When Ni$_{76}$P$_{14}$Ta$_{10}$ glass is calculated with r²SCAN (remark: a learned potential made the glass), the vibrational specific heat (harmonic, T = 500 K) is 0.359 J g⁻¹ K⁻¹ and the vibrational specific heat (harmonic, T = 600 K) is 0.363 J g⁻¹ K⁻¹.